Calculated properties

When GaAlP₂ (P3m1) (at a pressure of 4 GPa) is calculated with PET-OMAD-S (machine-learned potential), the lowest zone-center optical phonon frequency (negative if imaginary) is 61.29 cm^-1.